DFT results

Na3LiBe2H8 [P-3m1] by r²SCAN => electric field gradient Vzz at Li -0.025 ×10²¹ V/m², asymmetry parameter of the electric field gradient at Li 0.00, absolute value of eQV_zz/h at the lithium nucleus 0.024 MHz, Li NQR frequency ν_NQR (highest line) 0.012 MHz, electric field gradient Vzz at Be -0.28 ×10²¹ V/m², asymmetry parameter of the electric field gradient at Be 0.00
Sc2Cu3Al5 [#36] by r²SCAN => Fermi-level density of states 0.37 per eV per atom
C19H38O7 [#1] by r2SCAN+rVV10 shifted to the HSE06 gap => n(0) 1.61, optical dielectric constant 2.59, RI at 589 nm 1.62, long-wavelength Δn 0.010, birefringence at 589 nm 0.010, Abbe coefficient 73
CoRuTe4 [#14] by r²SCAN => average Bader volume per Co atom 13.0 Å³, average Bader volume per Ru atom 17.6 Å³, average Bader volume per Te atom 25.5 Å³
RuHCl5 [#15] by r2SCAN+rVV10 => average partial charge on ruthenium by Bader partitioning 1.38 e, average partial charge on hydrogen by Bader partitioning 0.42 e, average partial charge on chlorine by Bader partitioning -0.36 e
CdMoF6 [#148] by r2SCAN+U => electron density-of-states effective mass 22 m_0, effective DOS Nc (T = 300 K) 2.6e+21 cm^-3, ΔE to next CB (same spin) 1.94 eV, exchange splitting between the conduction band minima of the two spin channels 1.14 eV, hole effective mass 8.6 m_0, hole DOS mass mdh 13 m_0
CuInZrSe3 [#63] by r²SCAN => elastic constant C44 5.9 GPa, elastic constant C55 29.0 GPa, elastic constant C66 22.9 GPa
Sr2PdZnGa2 [#72] by r²SCAN => interband ε2 at 3 eV 6.2, interband ε2 at 5 eV 4.5
Tl4Y3PuTe8 [R-3m] by r2SCAN+rVV10 => calculated Eg 0.39 eV
double perovskite Pr2MgIrO6 by r²SCAN => net magnetic moment excluding 4f moments 1 μB per formula unit, magnetization excluding 4f moments 0.095 T
Sr6RuIr2O12 [C2/m] by r²SCAN => spin polarization of the current -96 %
La2ScHfP4 [P2/m] by r²SCAN => average Bader volume per La atom 21.4 Å³, average Bader volume per Sc atom 11.1 Å³, average Bader volume per Hf atom 14.1 Å³, average Bader volume per P atom 28.0 Å³
Ca3In [#194] by r²SCAN => σ_abs/V for a small spherical nanoparticle in water at λ = 400–700 nm 34 μm²/μm³, σ_abs/V for a small spherical nanoparticle in water at λ = 700–1350 nm 4.2 μm²/μm³
Ba2FeNbO6 [#164] by HSE06 => maximum absolute local magnetic moment on Fe (atomic-sphere integration) 4.09 μ_B, maximum absolute local magnetic moment on O (atomic-sphere integration) 0.11 μ_B
W2NiIr [#25] by r²SCAN => resistivity–mean free path product along the worst axis 13.2 ×10⁻¹⁶ Ω m²
ZnFeP2O7 [P-1] by r2SCAN+U => cell volume per atom 11.6 Å3/atom
MgPd2 [#12] by r²SCAN => modulus of elasticity in shear 41.9 GPa, Young's modulus (Y) 113 GPa, ν 0.35, volumetric mass density 8.54 g/cm³, inverse volume compressibility 128 GPa, universal elastic anisotropy index 3.5
Sc2IrAuGa4 [#38] by r²SCAN => interband ε2 at 0.5 eV 45, interband ε2 at 0.75 eV 26, interband ε2 at 1 eV 24, interband ε2 at 1.25 eV 26, interband ε2 at 1.5 eV 27, interband ε2 at 2 eV 22
MoAlP [#107] by r²SCAN => unscreened free-electron (Drude) plasma energy 1.82 eV, smallest eigenvalue of the unscreened plasma frequency tensor 1.27 eV, solar absorptance of an opaque sample 51 %, luminous transmittance T_lum for a 10 nm thin film 15 %, width of the hyperbolic region 0.00 eV, interband ε2 averaged over 800–2500 nm 5.5
K2Ge3Te5 [C2/m] by HSE06 => calculated Eg 0.28 eV
Nb6WPt [I4/mmm] by r²SCAN => unscreened free-electron (Drude) plasma energy 4.95 eV, smallest eigenvalue of the unscreened plasma frequency tensor 4.33 eV, lowest-energy plasmon 11.95 eV, −Re(ε)/Im(ε) at a wavelength of 633 nm 0.36, solar absorptance of an opaque sample 31 %, luminous transmittance T_lum for a 10 nm thin film 16 %
BaMg2In2 [P4/mmm] by r²SCAN => Ba 5d contribution to N(EF) in states per eV per Ba atom 0.65, In 5s contribution to N(EF) in states per eV per In atom 0.055, In 5p contribution to N(EF) in states per eV per In atom 0.54
AlTa3Te6 [#62] by r2SCAN+rVV10 => average Bader volume per Al atom 10.0 Å³, average Bader volume per Ta atom 16.2 Å³, average Bader volume per Te atom 34.5 Å³
Dy2Ru3Ge5 [#72] by r²SCAN => average partial charge on dysprosium by Bader partitioning 1.64 e, average partial charge on ruthenium by Bader partitioning -0.74 e, average partial charge on germanium by Bader partitioning -0.21 e
BaHoFe2O5 [#51] by r2SCAN+U => electric field gradient Vzz at Ba 8.20 ×10²¹ V/m², asymmetry parameter of the electric field gradient at Ba 0.23, absolute value of eQV_zz/h at the barium nucleus 46.8 MHz, Ba NQR frequency ν_NQR (highest line) 23.6 MHz
Ta3Ni2Pt3 [Immm] by r²SCAN => optical dielectric constant (real part, 633 nm) 4.2, ε2 at 633 nm 29
CrNi6Ga [#123] by r²SCAN => Drude plasma frequency 3.28 eV, Fermi velocity vF (rms) 2.24 ×10⁵ m/s, figure of merit ρ0λ 12.9 ×10⁻¹⁶ Ω m², ωp,min 2.92 eV, largest principal plasma frequency 3.45 eV, resistivity scaling figure of merit ρλ for the best axis 11.6 ×10⁻¹⁶ Ω m²
MgMn2(PO4)2 [#15] by r2SCAN+U => VB1–VB2 splitting in the spin channel of the VBM 0.00 eV
NiPdSi2 [#11] by r²SCAN => interband ε2 at 3 eV 15, interband ε2 at 5 eV 11
Ba2Pd6CuSi [#12] by r²SCAN => incompressibility 82 GPa
Ca2CuO2Br2 [#139] by r2SCAN+rVV10 => VB1–VB2 splitting in the spin channel of the VBM 0.70 eV
CoAuO2 [#194] by r2SCAN+U => modulus of elasticity in shear 76.9 GPa, Young's modulus (Y) 206 GPa, ν 0.34, volumetric mass density 10.9 g/cm³, inverse volume compressibility 209 GPa, universal elastic anisotropy index 1.8